At the RPBE//rev-vdW-DF2 level, the reaction CF4* → CF3* + F* on Ru(0001) (remark: not checked against measurements) shows a reaction energy (each species adsorbed separately) of -0.03 eV.
At the r²SCAN+rVV10//rev-vdW-DF2 level, the reaction CH2CO* → CH2* + CO* on Mo(321) (remark: not checked against measurements) shows a reaction energy (each species adsorbed separately) of -0.08 eV.